DFT results

BaLa2Co in P-3m1; r2SCAN (remark: metallic, and in good metals electrons carry most of the heat); K/G: 2.53; longitudinal speed of sound: 2.47 km s⁻¹; transverse elastic wave velocity v_t: 1.25 km s⁻¹; mean sound velocity v_m: 1.41 km s⁻¹; T_D: 126 K; κ_min: 0.25 W/m-K
Pd2AgZn3 in P4/mmm; r2SCAN (remark: metallic, and in good metals electrons carry most of the heat); K/G: 3.99; longitudinal speed of sound: 4.26 km s⁻¹; transverse elastic wave velocity v_t: 1.85 km s⁻¹; mean sound velocity v_m: 2.09 km s⁻¹; T_D: 255 K; κ_min: 0.75 W/m-K
Co4NiIn5 in P4/mmm; r2SCAN (remark: metallic, and in good metals electrons carry most of the heat); K/G: 1.85; longitudinal speed of sound: 4.55 km s⁻¹; transverse elastic wave velocity v_t: 2.55 km s⁻¹; mean sound velocity v_m: 2.84 km s⁻¹; T_D: 341 K; κ_min: 0.88 W/m-K
ordered Mg2In2.5Ga0.5 in P4/mmm; r2SCAN (remark: metallic, and in good metals electrons carry most of the heat); K/G: 2.61; longitudinal speed of sound: 3.65 km s⁻¹; transverse elastic wave velocity v_t: 1.84 km s⁻¹; mean sound velocity v_m: 2.06 km s⁻¹; T_D: 217 K; κ_min: 0.51 W/m-K
VCo2B4 in Immm; r2SCAN (remark: metallic, and in good metals electrons carry most of the heat); K/G: 1.46; longitudinal speed of sound: 9.52 km s⁻¹; transverse elastic wave velocity v_t: 5.69 km s⁻¹; mean sound velocity v_m: 6.30 km s⁻¹; T_D: 951 K; κ_min: 3.0 W/m-K
BaSrSiSe4 in P21/m; r2SCAN+rVV10; K/G: 1.94; longitudinal speed of sound: 3.37 km s⁻¹; transverse elastic wave velocity v_t: 1.86 km s⁻¹; mean sound velocity v_m: 2.07 km s⁻¹; T_D: 202 K; κ_min: 0.42 W/m-K
Ag2BeGeO4 in I-4; r2SCAN; K/G: 4.00; longitudinal speed of sound: 5.21 km s⁻¹; transverse elastic wave velocity v_t: 2.26 km s⁻¹; mean sound velocity v_m: 2.55 km s⁻¹; T_D: 334 K; κ_min: 1.0 W/m-K
Y2ScPt7P3 in I-4m2; r2SCAN (remark: metallic, and in good metals electrons carry most of the heat); K/G: 3.24; longitudinal speed of sound: 4.47 km s⁻¹; transverse elastic wave velocity v_t: 2.09 km s⁻¹; mean sound velocity v_m: 2.35 km s⁻¹; T_D: 272 K; κ_min: 0.73 W/m-K
V7Mo3Cr2 in I4/mmm; r2SCAN (remark: metallic, and in good metals electrons carry most of the heat); K/G: 2.78; longitudinal speed of sound: 5.59 km s⁻¹; transverse elastic wave velocity v_t: 2.76 km s⁻¹; mean sound velocity v_m: 3.10 km s⁻¹; T_D: 386 K; κ_min: 1.1 W/m-K
Pr2PdGa12 in P4/nbm; r2SCAN (remark: metallic, and in good metals electrons carry most of the heat); K/G: 1.67; longitudinal speed of sound: 4.44 km s⁻¹; transverse elastic wave velocity v_t: 2.56 km s⁻¹; mean sound velocity v_m: 2.84 km s⁻¹; T_D: 316 K; κ_min: 0.74 W/m-K
Fe3Al5O12 in C2/m; r2SCAN+U; K/G: 2.40; longitudinal speed of sound: 8.56 km s⁻¹; transverse elastic wave velocity v_t: 4.43 km s⁻¹; mean sound velocity v_m: 4.96 km s⁻¹; T_D: 688 K; κ_min: 2.1 W/m-K
CuAg2ZnGa in Imm2; r2SCAN (remark: metallic, and in good metals electrons carry most of the heat); K/G: 3.39; longitudinal speed of sound: 4.03 km s⁻¹; transverse elastic wave velocity v_t: 1.85 km s⁻¹; mean sound velocity v_m: 2.09 km s⁻¹; T_D: 249 K; κ_min: 0.69 W/m-K